Calculated properties

Within HSE, wurtzite GaN with Zn on 8.33% of the cation sites and Sn on 8.33% of the cation sites (stress-free, one quasi-random Ga40Zn4Sn4N48 cell) (remark: this method missed its lab check) is found to have a calculated E_gap (counting any defect levels) of 2.32 eV.
The reaction Ru(tmm)(CO)3 → Ru(tmm)(CO)2* + CO (Ru(tmm)(CO)3 = tricarbonyl(trimethylenemethane)ruthenium) at a full inhibitor layer of butylphosphonic acid (bound by BuPO3H2 + OH* → PC4H10O3* + H2O; 3.4 per nm²) on amorphous SiO2 with 4.1 OH per nm² (1.45 nm² cell) was studied in HSE06-D3(BJ)//r2SCAN+rVV10 (remark: not checked against measurements; from a constrained structure, not a true saddle; one patch of a glass that a learned potential made; the slab has a lower form), where its apparent barrier (transition state vs. separated reactants) equals 3.13 eV, its activation barrier from the adsorbed state equals 3.88 eV and its ΔETS, inhibited minus uninhibited surface, each at its best site equals 2.19 eV.
N substituting for O in a stack of amorphous HfO2 sandwiched between Ti3AlC(001) electrodes (1.6 Å from the outermost atomic plane of the electrode at interface 1, coordinated by 1 Al and 2 Hf, 7.2×10¹³ cm⁻²) was studied in GGA-PBEsol (remark: one site in one model; the oxide holds a little charge at the Fermi level; only its sign was checked against measurements), where its ΔΦe, positive for increasing effective work function equals 0.08 eV.
A top Sr atom (originally bonded to 7 F) carrying 2 acac (the surface has 2 F fewer) on SrF2(111) (1.29 nm² surface cell) was studied in r2SCAN+rVV10 (remark: crowded by its periodic images), where its Bader charge on Sr equals 1.72 e, its sum of the Bader charges of the ligands equals -1.72 e, its distance the Sr atom is displaced outwards equals 0.03 Å, its smallest bond length linking the strontium atom to the surface equals 2.35 Å and its number of bonds still linking the Sr atom to the surface equals 6.
The (V_Si–V_Ge) defect complex in zinc-blende Si0.5Ge0.5 (an ordered alloy, charge -2, spin 1, about Cs symmetry, nucleus: Si with 3 Ge at 2.47 to 2.62 Å and 2 Si at 2.77 to 2.79 Å, 4.33 Å from the atom with the most spin) was studied in PBEsol on HSE06 geometries (remark: not a gapped ground state in this method; rough, as it's sensitive to the k-mesh; the isotropic part lacks core polarization), where its A_iso(²⁹Si) equals -80.8 MHz and its b(²⁹Si) (A∥ = a + 2b) equals -0.37 MHz.
Within r²SCAN, the F_O defect in melt-quenched amorphous InGaZnO4 (quench rate: 270 K/ps) (O site with d(O–Ga) = 1.88, 2.22 Å and d(O–In) = 2.18, 2.30 Å in the defect-free cell, εF at CBM, μ = ½E(F2) and ½E(O2)) (remark: a learned potential made the glass; not checked against measurements; one site in one model; may include the glass's own relaxation) is found to have a formation energy in charge state +1 of -0.70 eV.
Within GGA-PBEsol, the band of the wag of GeH2 bonded to two Si (mixed with the twist of GeH2 bonded to two Si; one mode per cell) at the reacting site before the step Cl* + H* → HCl(g) (with both atoms from the first of two neighbouring top atoms that aren't dimerised (SiH-Cl and GeH-H); each site atom also has an outer H) on Si(001)-(2×1) surface terminated with hydrogen except at the reaction site (cell area 2.4 nm²) is found to have a harmonic normal-mode frequency of 562 cm⁻¹.
the formation of MoO(SiH2F)F3 from MoOF4 and SiH2 via gas-phase insertion was studied in ωB97X-D3(BJ), where its Mo···F separation in the product after cleavage of this bond equals 3.48 Å, its Mayer's bond order for the ruptured molybdenum-fluorine bond in the reaction product equals 0.00, its newly formed Mo–Si bond distance in the product equals 2.53 Å, its BO_Mayer(Mo–Si) of the new bond in the product equals 0.90, its newly formed Si–F bond distance in the product equals 1.60 Å and its BO_Mayer(Si–F) of the new bond in the product equals 1.10.
A free-standing 0.63 nm thick (110) film of RhAl [Pm-3m] (3 atomic layers, with 8 H atoms/nm² adsorbed in an ordered layer on the top face) was studied in r²SCAN (remark: this method missed its lab check on elements' work functions), where its mean work function φ (upper and lower surfaces) equals 4.88 eV.
single Ir atom on freestanding monolayer 1H-WSe2 with an O_Se substitutional defect in the upper face (transition state for permeation through the layer) was studied in r2SCAN+rVV10 (remark: the saddle is unconfirmed), where its height above the mid-plane of the sheet equals -0.69 Å, its q_Bader(Ir) equals -0.30 e, its Hirshfeld spin moment of Ir equals 0.02 Bohr magnetons, its total magnetization equals 1 Bohr magnetons, its nearest-neighbour Ir–Se distance equals 2.37 Å and its nearest-neighbour Ir–W distance equals 2.43 Å.
An inhibitor layer of butylamine (bound by BuNH2 + OH* → C4H10N* + H2O) on OH-terminated amorphous HfO2 (6.7 OH nm⁻²) (1.19 nm² supercell) was studied in optB88-vdW//r2SCAN+rVV10 (remark: r2SCAN+rVV10 missed its lab check on layers' densities and losses; one patch of a glass that a learned potential made; the full layer is unfavourable at 200 °C and 100 Pa), where its saturation coverage θ_sat (filled until no sites remain or further molecules gain over 0.5 eV less than the first) equals 4.2 molecules per nm².
Within rev-vdW-DF2 on r2SCAN+rVV10 geometries, the reaction Si-CH3 + H2S → Si-SH + CH4 of one molecule with one Si-CH3 bond in hydrogenated amorphous SiCN with 39 atomic percent hydrogen (simulated as Si36N22C28H54) (lowest among the bonds of this kind examined) (remark: the same calculation in r2SCAN+rVV10 missed its lab check on reaction energies; the glass is a bond-switching model) is found to have a reaction energy (relative to the gas-phase molecule and pristine glass, by-product in the gas phase, negative if exothermic) of -1.03 eV.
LaPdCd [P-62m] (r2SCAN structure) was studied in LAK + Boltzmann transport with a constant mean free path (remark: the same calculation in r2SCAN missed its lab check), where its Hall carrier density at 295 K from the absolute value of the average Hall coefficient equals 4.62 ×10²² cm⁻³ and its 295 K Hall mobility per nm of MFP equals 0.732 cm²/Vs.
Within r2SCAN+rVV10, the reaction O-H* + MoCl5 → O-MoCl4* + HCl on TiN(111) covered by a complete O layer continuing the N sublattice, with H on one third of the O atoms (0.93 nm² supercell) (remark: this method missed its lab check on barriers; includes a rearrangement of the surface; the saddle may be that of another motion) is found to have an activation barrier from the adsorbed state of 0.96 eV.
Within r2SCAN + Boltzmann transport with a constant mean free path, Cu2Mo3Se4 [P-1] (r2SCAN structure, axes a < b < c) (remark: not checked against measurements) is found to have a three-axis average of the transverse orbital MR at a field-mean free path product of 100 T nm of 2.3 %, a three-axis average of the transverse orbital MR at a field-mean free path product of 1000 T nm of 63 %, an ordinary (orbital) longitudinal magnetoresistance averaged over three axes at a field–mean-free-path product of 100 T nm of 1.4 % and an ordinary (orbital) longitudinal magnetoresistance averaged over three axes at a field–mean-free-path product of 1000 T nm of 30 %.
Within r2SCAN+rVV10, Ga-V co-doped m-Hf0.5Zr0.5O2 (P21/c), 9.38 cat% Ga and 9.38 cat% V (zero pressure, one Hf13Zr13Ga3V3O64 SQS) is found to have an effective coordination number of Ga of 4.9, a mean bond length around Ga of 1.949 Å, an effective coordination number of Hf of 6.3, a mean bond length around Hf of 2.109 Å, an effective coordination number of Zr of 6.4 and a mean bond length around Zr of 2.122 Å.
Within r2SCAN+rVV10, a free-standing (100) film of 7 cation layers cut from antipolar orthorhombic (Pbca) Hf0.5Zr0.5O2 (indexed on a 10.0 × 5.2 × 5.1 Å cell, Hf and Zr in alternate planes, bare) (remark: this method missed its lab check) is found to have a (d_1,2 − d_bulk)/d_bulk for cation planes numbered from the face with higher E_vac of -3.2 %, a (d_2,3 − d_bulk)/d_bulk for cation planes numbered from the face with higher E_vac of 9.2 %, a (d_3,4 − d_bulk)/d_bulk for cation planes numbered from the face with higher E_vac of -0.3 %, a (d_4,5 − d_bulk)/d_bulk for cation planes numbered from the face with higher E_vac of 0.2 %, a (d_5,6 − d_bulk)/d_bulk for cation planes numbered from the face with higher E_vac of 0.2 % and a (d_6,7 − d_bulk)/d_bulk for cation planes numbered from the face with higher E_vac of -2.1 %.
MoSi2 (C11b structure) with Mo replaced by W at the (112)[1-10] STGB (number of solute atoms per unit GB area = 1.22 nm⁻²) was studied in PBEsol + Landauer transport (remark: the same calculation in r2SCAN missed its lab check on pure metals' clean boundaries; the solute hardly binds there; the solute's site lies off the boundary plane; may not be converged; sensitive to the cell, as the crystal has few channels), where its additional specific resistance due to the solute equals -0.1 fΩ m², its resistance–area product (RA) equals 13.6 fΩ m², its 1 − T̄ (T̄ = mean electron transmission probability) equals 66.2 % and its Landauer conductance per unit cross-sectional area equals 0.04876 ×10¹⁵ S/m².
Within ωB97M-V//ωB97X-D3(BJ), the gas-phase dissociative ionization e⁻ + TaF4(OiPr) → TaF3(OiPr)⁺ + F + 2 e⁻ (remark: not checked against measurements) is found to have a minimum energy thermochemically required for the reaction at 0 K of 12.48 eV.
Within B2GP-PLYP-D3(BJ)//ωB97X-D3(BJ), the gas-phase dissociative ionization e⁻ + SnMe2(OMe)2 → SnMe(OMe)2⁺ + CH3 + 2 e⁻ (remark: not checked against measurements) is found to have a minimum energy thermochemically required for the reaction at 0 K of 9.77 eV.
Within r2SCAN+rVV10, SiMe3Cl adsorbed on hydroxylated rutile SnO2(110), with 4.7 terminal OH and 4.7 bridging OH per nm² (coverage 0.78 per nm², intact) is found to have an E_def,surf of 0.02 eV, an adsorbate deformation energy of 0.00 eV, an interaction energy between the distorted adsorbate and distorted surface of -0.50 eV and a nonlocal vdW term of the adsorption energy of -0.32 eV.
Within harmonic transition-state theory on RPBE//rev-vdW-DF2, the reaction SiH2Br* → SiH2* + Br* on Si-terminated NbSi2(10-12) (remark: no saddle, as the path falls straight to the products) is found to have a log10 of the forward rate constant in s⁻¹ at 200 °C of 9.6, a log10 of the forward rate constant in s⁻¹ at 300 °C of 10.2, a log10 of the forward rate constant in s⁻¹ at 400 °C of 10.5 and a log10 of the site-normalized backward rate constant in s⁻¹ at unit coverages, 300 °C of 5.4.
Within r2SCAN+rVV10, the band of the rock of CH3 bonded to O (mixed with the up-and-down vibration of H bonded to three Ru; 2 modes per cell) at the reacting site before the step OMe* + H* → MeOH (earlier: MeOH dissociates at a bond to H) on uncovered (0001) face of ruthenium (cell area 1.0 nm²) (remark: such values missed their lab check in r2SCAN+rVV10) is found to have an intensity-weighted ⟨ν̃_harm⟩ of 1155 cm⁻¹ and a harmonic band position after H → D exchange of 901 cm⁻¹.
Pt-substitutional Co in freestanding ML 1T-PtSe2 was studied in HSE (remark: may be a broken-symmetry spin state; such sites, shapes and spins missed their lab check), where its net spin magnetic moment (q = 0) equals 1 Bohr magnetons.